First-principles data

With PBEsol, we obtain for the band of the antisymmetric C-H stretch of CH3 bonded to N (the higher in wavenumber of 2 such; 2 modes per cell) at the reacting site before the step O-H* + (O)2Hf(C5H5)(NMe2)* → (O)3Hf(C5H5)* + HNMe2 (earlier: HfCp(NMe2)3 binds at O-H and loses NMe2 as HNMe2, then the grafted group loses NMe2 as HNMe2 to another O-H) on a-SiO2 surface at a coverage of 4.1 OH/nm² (cell area 1.5 nm²) (remark: one small patch, and a learned potential made the glass) a mean length of the bonds involved in the stretch of 1.105 angstrom.